Simulation summary

With PBE, we obtain for the (010) surface of HfTiO4 [Pc] (4.7 Å film) a conduction band minimum below the vacuum level of 3.96 eV.
Calculations on the (110) surface of Sc4AlN5 [I4/mmm] (4.5 Å film) with LDA yield a conduction band minimum below the vacuum level of 2.94 eV.
With HSE06, we obtain for Ge2BiSbTe5 (010) [#8] (6.1 Å slab) a conduction band minimum below the vacuum level of 3.74 eV.
Calculations on a (11-20) film of CaPbTe2 (about 9 Å thick ({110} on the underlying cubic axes), with Se for the outermost Te) with PBEsol yield a conduction band minimum below the vacuum level of 3.13 eV.
With HSEsol, we obtain for Ga2AlAsSb2 (11-20) [#156] (6.5 Å slab) a conduction band minimum below the vacuum level of 4.61 eV.
With TPSS, we obtain for CdHg2S3 (11-20) [#156] (8.3 Å slab) a conduction band minimum below the vacuum level of 4.52 eV.
Calculations on ilmenite-type sodium metabismuthate (11-20) (8.4 Å slab) with PBEsol yield a conduction band minimum below the vacuum level of 5.93 eV.
Calculations on BaAsBr (010) [#9] (9.8 Å slab) with TPSS (remark: doubtful: the cells may differ in a second way, such as a distortion that only some of them made, so their differences needn't come from the stated change) yield a conduction band minimum below the vacuum level of 3.15 eV.
With PW91, we obtain for NaBiSeTe (11-20) [#160] (8.7 Å slab) a conduction band minimum below the vacuum level of 3.56 eV.
Calculations on a two-dimensional crystal of ordered In0.5Al0.5Se0.5Te0.5 with AM05 (remark: doubtful) yield a conduction band minimum below the vacuum level of 4.17 eV.
With rVV10, we obtain for a two-dimensional crystal of 1T-Sc2CCl2 (3-layer) a conduction band minimum below the vacuum level of 5.23 eV.
With HSE06, we obtain for ordered Zr0.25Ti0.75O2 (100) [#65] (9.7 Å slab) a conduction band minimum below the vacuum level of 5.30 eV.
Calculations on a two-dimensional crystal of rucklidgeite (PbBi2Te4) (2-layer) with HSE06 yield a conduction band minimum below the vacuum level of 4.35 eV.
With r2SCAN, we obtain for Al4GeO8 (001) [#12] (15.2 Å slab) a conduction band minimum below the vacuum level of 4.45 eV.
Calculations on a two-dimensional crystal of BiSb3Se2Te4 with LDA yield a conduction band minimum below the vacuum level of 4.65 eV.
Calculations on ordered Cd0.5Zn0.5Se (11-20) [#160] (8.3 Å slab) with AM05 yield a conduction band minimum below the vacuum level of 3.90 eV.
Calculations on the (010) surface of InI [Cmcm] (18.6 Å film) with PBEsol yield a conduction band minimum below the vacuum level of 3.39 eV.
Calculations on a two-dimensional crystal of WSSe [#160] (2-layer) with LDA+SOC (remark: doubtful) yield a conduction band minimum below the vacuum level of 4.94 eV.
With HSEsol, we obtain for a sheet of WMoSe4 [Pmmn] (1 layer) a conduction band minimum below the vacuum level of 3.60 eV.
With PBE, we obtain for CaZn2As2 (10-11) [#164] (9.7 Å slab) a conduction band minimum below the vacuum level of 3.88 eV.
With r2SCAN+D3(BJ)-ATM, we obtain for the (001) surface of GeSnO4 [P21/c] (5.1 Å film) a conduction band minimum below the vacuum level of 6.12 eV.
Calculations on a two-dimensional crystal of WMo2S6 [#8] (1-layer slab) with LDA yield a conduction band minimum below the vacuum level of 4.33 eV.
Calculations on a two-dimensional crystal of ordered Zr0.5Ti0.5SSe [#6] (1-layer slab) with optB88-vdW (remark: doubtful) yield a conduction band minimum below the vacuum level of 5.50 eV.
With HSE06@PBE, we obtain for ordered Cs0.5Li0.5Br (100) [#129] (15.7 Å slab) a conduction band minimum below the vacuum level of 1.50 eV.
Calculations on the (100) surface of TiSnO4 [Cmmm] (10.0 Å film) with SCAN yield a conduction band minimum below the vacuum level of 6.52 eV.
Calculations on the (10-10) surface plane of Li2HfF6 (lithium hexafluorohafnate) [#162] (12.9 Å slab) with r2SCAN yield a conduction band minimum below the vacuum level of 0.91 eV.
Calculations on ordered Ga0.2Al0.8As0.8Sb0.2 (11-20) [#160] (8.3 Å slab) with optB88-vdW yield a conduction band minimum below the vacuum level of 4.07 eV.
With LDA, we obtain for the (110) surface of TlI [Fm-3m] (15.1 Å film) a conduction band minimum below the vacuum level of 3.40 eV. In the lab, TlI (Cmcm) shows an electron affinity of 3 eV (p-type).
With r2SCAN, we obtain for the (11-20) surface of Al2NP [P3m1] (10.5 Å film) a conduction band minimum below the vacuum level of 3.78 eV.
With BLYP, we obtain for a thin (11-20)-oriented layer of YAlO3 (yttrium monoaluminate) (ca. 8 Å thick, in the ordered crystal's own setting, outermost O sites occupied by Se) a conduction band minimum below the vacuum level of 4.07 eV.
With MS2, we obtain for ordered In0.75Ga0.25P0.5As0.5 (010) [#8] (10.4 Å slab) a conduction band minimum below the vacuum level of 4.17 eV.
Calculations on thortveitite-type magnesium diarsenate (110) (10.3 Å slab) with HSE06@PBE (remark: doubtful: the cells may differ in a second way, such as a distortion that only some of them made, so their differences needn't come from the stated change) yield a conduction band minimum below the vacuum level of 4.00 eV.